1. Ba4AsTe3 in Pm-3m, constrained to the Ba4AsSe3 lattice: rMS-RPBEl D(E) averaged from about 0.2 eV below to about 0.2 eV above E_F 0.573 states/eV per atom
2. Zr3Au2 in I4/mmm: r²SCAN+SOC D(E) averaged from about 0.2 eV below to about 0.2 eV above E_F 1.000 states/eV per atom
3. In3Te2 in R-3m: DFT (PBEsol) D(E) averaged from about 0.2 eV below to about 0.2 eV above E_F 0.339 states/eV per atom
4. CuCl2, ultrathin sheet, uniaxial strain ε_yy = +2.4%, y in-plane and ⊥ shortest lattice vector: DFT-LDA D(E) averaged from about 0.2 eV below to about 0.2 eV above E_F 1.020 states/eV per atom, largest local spin magnetic moment μ_spin 0.000 Bohr magnetons
5. TiNbMoAl2 in P-1, +2% uniaxial deformation along [001], cell otherwise fixed: r2SCAN meta-GGA D(E) averaged from about 0.2 eV below to about 0.2 eV above E_F 0.721 states/eV per atom, E(ε) − E(0) 4.499 meV atom⁻¹, σ (uniaxial, tension positive) 4.671 GPa
6. UFeGa in P-62m: DFT (PBEsol) D(E) averaged from about 0.2 eV below to about 0.2 eV above E_F 1.641 states/eV per atom, spin polarisation near the Fermi level 26.26 %, largest local spin magnetic moment μ_spin 0.580 Bohr magnetons
7. Rh3Co in Pm-3m, -1.5% uniaxial strain along [110]: DFT (PBEsol) D(E) averaged from about 0.2 eV below to about 0.2 eV above E_F 1.537 states/eV per atom, mean Fermi speed 3.344 10⁵ m/s, spin polarisation near the Fermi level 4.69 %, largest local spin magnetic moment μ_spin 1.739 Bohr magnetons, spin-orbit-induced magnetic anisotropy energy (positive for an easy axis) 0.007 meV atom⁻¹, K_u 0.084 MJ/m³
8. TaW3 in Immm, (100) biaxial strain, ε = -3%: DFT (PBEsol) D(E) averaged from about 0.2 eV below to about 0.2 eV above E_F 0.392 states/eV per atom, mean Fermi speed 8.104 10⁵ m/s, E(ε) − E(0) 52.64 meV atom⁻¹, mean in-plane stress σ_∥ (positive = tensile) -17.56 GPa